DFT results

compound, space group, case, theory, remark, result
bare Ir(111), -, "reacted ClF3 (split into Cl (on Ir) and 3 × F (on Ir)), coverage 0.98 per nm²", r2SCAN on r2SCAN+rVV10 geometries, other products may be lower, work function after adsorption 6.40 eV
a-Ta₂O₅ with an OH site density of 4.7 sites/nm², -, "reaction O-H* + MoF6 → O-MoF5* + HF, 1.27 nm² supercell, gas pressure 10 Pa", transition-state theory on HSE06-D3(BJ)//r2SCAN+rVV10, "r2SCAN+rVV10 missed its lab check on sticking probabilities; a lower path may exist; a proton moves first, over the path's highest saddle; one patch of a glass that a learned potential made; other bonds change too; the slab has a lower form", log10 of the backward rate constant (s⁻¹) at 250 °C 6.3; log10 of the fraction of impinging molecules that react at 250 °C 0.0
free-standing (100) slab of monoclinic (P21/c) HfO₂ with 6 cation layers, -, "O adatoms bound as peroxide, 1 per 27 Å² on each surface", one-shot HSE06 on r2SCAN+rVV10 orbitals and geometries, not checked against measurements; the k-mesh can miss a band edge, surface ionization potential on the side where the vacuum level lies higher 8.58 eV; surface ionization potential on the side where the vacuum level lies lower 7.66 eV; electron affinity of the surface with the higher vacuum level 3.97 eV; electron affinity Eea of the termination with the lower vacuum energy 3.05 eV; calculated E_gap (counting any surface states) 4.61 eV
gaseous IrBr(CO)3⁻, -, "doublet, anion of: bromotricarbonyliridium", ωB97X-D3(BJ), -, largest C–Ir–C bond angle 158 degrees
amorphous InGaZnO4, -, "Zn atom (bonded to 4 O; 3.73 Å from the defect) at an O vacancy (charge 0; the missing O was bonded to 2 Ga and 1 Zn; nearest metals In at 2.1 Å, Zn at 2.1 Å, Ga at 2.2 Å, Ga at 2.9 Å and In at 3.2 Å)", LAK on r2SCAN geometries, "such values missed their lab check; a learned potential made the glass; the sign means little, as η is near 1", ⁶⁷Zn quadrupolar coupling constant C_Q -25.2 MHz
aluminum- and cerium-doped Pca2_1 Hf₀.₅Zr₀.₅O₂ with the two dopants on 12.5% and 6.25% of the cation sites respectively and 3.12% of the O sites vacant for charge compensation, -, "stress-free, single Hf₁₃Zr₁₃Al₄Ce₂O₆₂ special quasirandom structure, collective polarization reversal through the Pbcm intermediate with oxygen crossing the cation planes", DFT-PBEsol, the same calculation in r2SCAN+rVV10 missed its lab check; real films switch at far lower fields, "intrinsic coercive field from the maximum slope of the switching path, forward 17.2 MV/cm; intrinsic coercive field from the maximum slope of the switching path, backward 17.2 MV/cm"
gaseous OsI4, -, name: osmium tetraiodide, CCSD(T)//ωB97X-D3(BJ), not checked against measurements, vertical ionisation energy (VIE) 7.92 eV; adiabatic electron affinity Eea 3.27 eV
Ge(100)-2×1 saturated with one OH and one H per dimer (OH groups aligned on one side of the row), -, "band of the Ge-O stretch of O bonded to Ge and Hf (mixed with the Hf-O stretch of O bonded to Ge and Hf; one mode per cell) at the reacting site after the step O-H* + Hf(NEtMe)4 → O-Hf(NEtMe)3* + HNEtMe, in-plane cell area of 1.3 nm²", rev-vdW-DF2, the product may have lower forms, harm. freq. 817 cm⁻¹
decomposition of adsorbed CH₃CHCH to adsorbed CH₂CHCH and adsorbed H on the silicon-terminated (101̄1) face of hexagonal MoSi₂, -, -, harmonic transition-state theory on optB88-vdW//rev-vdW-DF2, the same calculation in rev-vdW-DF2 missed its lab check on barriers, "base-10 logarithm of the forward reaction rate constant in s⁻¹ at 200 °C 1.6; base-10 logarithm of the forward reaction rate constant in s⁻¹ at 300 °C 3.6; base-10 logarithm of the forward reaction rate constant in s⁻¹ at 400 °C 5.0; common logarithm of the rate constant of the back reaction in s⁻¹ per site, at 300 °C and unit coverages 3.1"
cyclo[CH₂CH₂CH₂CH₂CH]_ads → cyclo[CH₂CH₂CH₂CHCH]_ads + H_ads at the Co/Si-terminated CoSi₂(110) surface, -, -, RPBE//rev-vdW-DF2, not checked against measurements, reaction energy with each species adsorbed separately -0.13 eV
diamond cubic Si, Fd-3m, "interstitial Sc, charge +2, spin 1/2, about C3v symmetry, nucleus: Sc with 10 Si at 2.49 to 2.83 Å, part of the defect and with the most spin", DD-PBE0 on HSE06 geometries, "transition-metal guests' couplings missed their lab check; the orbital term is left out, and may be large", isotropic ⁴⁵Sc hyperfine coupling constant A_iso -14.9 MHz; b(⁴⁵Sc) (where A∥ = a + 2b) 11.2 MHz
Cl-terminated Si₀.₅Ge₀.₅(100)-(2×1) surface with one Cl per dimer atom, -, "etch step Cl2(g) → Cl (held as an anion, near the surface but with no covalent bond to it) + Cl (on the site's own Si and its neighbour Ge), with the surface's Si-Ge parted (the first reaction of Cl2 near the Si-Si back bond of (*Ge)(*GeCl)(*Si)SiCl), surface area of 1.22 nm² per cell", HSE06-D3(BJ)//r2SCAN+rVV10, not checked against measurements; one random arrangement of the alloy, adsorption energy before reaction (negative if bound) -0.21 eV; reaction energy referenced to the separated reactants -0.05 eV